Computed values

V3Zn [Pm-3n]; DFT (r2SCAN); maximum atomic magnetic moment μ_max: 1.17 Bohr magnetons; saturation magnetisation μ_0M_s: 0.00 T; absolute spin polarisation at the Fermi level: 0.00 %; energy of the lowest non-ferromagnetic order relative to the ferromagnetic state: -17 meV per magnetic atom
BaCrN₂ [Cmce]; DFT (r2SCAN); volume per atom: 16.2 Å^3/atom
YZnGe [P6₃/mmc]; DFT (r2SCAN); shear modulus G: 62 GPa; elastic modulus: 150 GPa
rock-salt BaTe [Fm-3m]; the RPA on formation and cohesion (on r2SCAN's orbitals); atomisation energy per atom within the random phase approximation (RPA): 4.10 eV/atom; RPA energy of formation ΔE_f: -2.10 eV/atom [measured: cohesive energy = 707 kJ/mol (heats of formation), formation enthalpy = -269.6 kJ/mol]
Zn₃SeS₂ [Cc]; G0W0 from r2SCAN (with r2SCAN's spin-orbit coupling added); minimum vertical band gap from one-shot GW with spin-orbit coupling: 3.32 eV; calculated minimum direct gap minus fundamental gap from G0W0 with spin-orbit coupling: 0.00 eV
antiperovskite Mn₃PdN [Pm-3m]; DFT (r2SCAN); bulk modulus B: 135 GPa
In₂SnSe [I-42d]; hybrid DFT (HSE06); Young's modulus calculated with HSE06: 46 GPa; shear modulus (HSE06): 18 GPa; modulus of volume elasticity: 34.4 GPa
MgAl₂S₄ [R-3m]; r2SCAN+rVV10; formation enthalpy: -1.38 eV/atom
Y₃HfN₄ [Cmmm]; DFT (r2SCAN); net magnetization: 0.00 μB per atom
Hf6Rh7Al16 [Fm-3m]; PBEsol+DMFT at 600 K with a fixed double counting; magnetic-ion contribution to the states at the poorer edge of the DMFT gap (0 if there is no gap or a wide band sets it): 0.00 %
Y3SiTe2 [Immm]; r2SCAN+rVV10; volume per atom: 27.8 Å^3/atom
LaAg₂Bi₂ [Cmcm]; r2SCAN+rVV10; formation enthalpy: -0.53 eV/atom